{"compound": "RuIn2", "space_group": "P4/mmm", "method": "MACE-MPA-0 (machine-learned potential)", "B0 [GPa]": 91}
{"compound": "Ti2Ir2Zn", "space_group": "P4/mbm", "method": "PBEsol", "E_f [eV/atom]": -0.59}
{"compound": "TlRhS₂", "space_group": "R3m", "method": "BEEF-vdW", "lowest optical phonon frequency at Γ (imaginary shown as negative) [cm^-1]": 38.86}
{"compound": "Sr₄Zr₃O₁₀", "space_group": "I4/mmm", "method": "HSE06", "threshold energy for strong absorption (10 per micrometer) [eV]": 5.814, "optical reflectivity at a wavelength of 589 nm [%]": 10.55, "real refractive index (589 nm)": 1.962, "extinction coefficient at 589 nm": 0.000, "real refractive index (193 nm)": 2.594, "extinction coefficient at 193 nm": 0.427}
{"compound": "ordered Mg₀.₅Zn₀.₅Se", "space_group": "Pmc2₁", "method": "HSE06", "theoretical band-gap energy [eV]": 2.95}
{"compound": "Pu₂SOF₂", "space_group": "P4̄m2", "system": "P4̄m2 chemical order, 33% hetero-pairs", "method": "HSE06", "largest atomic spin magnetic moment [μ_B]": 4.567}
{"compound": "Co₉Cu₅", "space_group": "Amm2", "system": "+1.2% biaxial strain parallel to (001)", "method": "PBEsol", "lattice parameter a [angstrom]": 4.066, "b lattice parameter [angstrom]": 17.41, "cell parameter along the c axis [angstrom]": 4.292, "crystallographic density Dx [g/cm³]": 9.272, "average nearest-neighbor distance [angstrom]": 2.453, "d_min(Cu–first shell) [angstrom]": 2.459}
{"compound": "Mg₂MnPN₄", "space_group": "Fmm2", "method": "MACE-MPA-0 (machine-learned potential)", "B0 [GPa]": 157}
{"compound": "TaWMo2C4", "space_group": "P3m1", "system": "at 4.5 GPa", "method": "MACE-MPA-0 (machine-learned potential)", "volume per atom [Å³ per atom]": 10.5}
{"compound": "In₄N₂AsSb", "space_group": "Pmm2", "method": "r2SCAN", "remark": "without LO-TO splitting", "highest Γ-point phonon frequency [cm^-1]": 431}
{"compound": "Sc5Co4Sn", "space_group": "P4/mmm", "method": "PBEsol", "electronic density of states near the Fermi level (within about 0.2 eV) [states/eV per atom]": 0.525, "DOS spin polarization near EF [%]": 6.21, "largest atomic spin magnetic moment [μ_B]": 0.351, "spin-orbit-induced magnetic anisotropy energy (positive for an easy axis) [meV per atom]": 0.001, "uniaxial magnetocrystalline anisotropy constant Ku (positive for easy axis) [MJ/m³]": 0.006, "orbital moment m_orb of the most strongly magnetic element [μ_B]": 0.009}
{"compound": "LiPd₂", "space_group": "Fd3̄m", "method": "OFR2", "electronic density of states near the Fermi level (within about 0.2 eV) [states/eV per atom]": 0.455}